compound  symmetry  system  functional  remark  result
GaB2As3  Cmc2_1  (110) facet, 16.1 Å slab  GGA-PBEsol  -  surface energy 0.94 J/m²
NiCoGe2  Pmn2_1  (010) facet, 15.8 Å slab  GGA-PBEsol  -  surface energy 2.45 J/m²
CSi3  P3m1  (11-20) surface, 5.1 Å film  DFT-LDA  -  E_vac − EF 5.27 eV
WTaTe4  P-6m2  -  RPBE  -  DOS within ~0.4 eV of EF 0.434 states/eV per atom
Zr3TiHf2N4  Cm  -  PW91  -  E_f -1.56 eV/atom
AgAsO2  C2  (001) facet, 18.9 Å slab  GGA-PBEsol  -  VBM depth below vacuum 5.18 eV
AlGa3PAs3  Cm  (010) facet, 4.0 Å slab  HSE06@PBE  -  EA 3.40 eV
Pd4Pt2Si3  Amm2  Sb substituting for Si (next to 5 Pd and 4 Pt), 8.33% Sb doping  r²SCAN  -  a-axis length 3.643 Å; unit cell dimension b 11.28 Å; lattice parameter c 6.451 Å; avg. dopant–NN distance (9 neighbors) 2.641 Å; relative change in mean atomic volume 2.516 %
Zr3Si3N8  R3  neutral Zr vacancy, 28-atom cell  r²SCAN  -  M_tot per cell 4 μ_B; largest on-site spin moment 0.515 μ_B
MgHfB4  Immm  -  GGA-PBE  -  DOS within ~0.4 eV of EF 0.205 states/eV per atom; Drude plasma energy ħω_p averaged over directions 4.677 eV; product of resistivity and electron mean free path, averaged over directions 14.39 10⁻¹⁶ Ω m²; enthalpy of mixing ΔH_mix from the P6/mmm end members MgB2 and HfB2 54.33 meV atom⁻¹
LaAgCu  P-6m2  (11-20) surface, 11.5 Å film  GGA-PBE  -  DOS within ~0.2 eV of EF 0.916 states/eV per atom
WSeTe  P6_3mc  two-dimensional structure, 2L  DFT-LDA  doubtful  EA 4.76 eV
GeSnO4  P2_1/c  (001) facet, 10.3 Å slab  r2SCAN+D3(BJ)-ATM  doubtful: it includes the strain energy of another functional's geometry  surface energy 1.73 J/m²
alpha-tungstia  P4/ncc  N substituting for O (next to 1 W), 4.17% N doping  GGA-PBE  -  M_tot per cell 1 μ_B
MoZrN2  P-6m2  -  GGA-PBEsol  -  compression modulus 294 GPa
Ag3Ca3P2As  P-62m  -  GGA-PBEsol  -  volume per atom 19.7 Å³/atom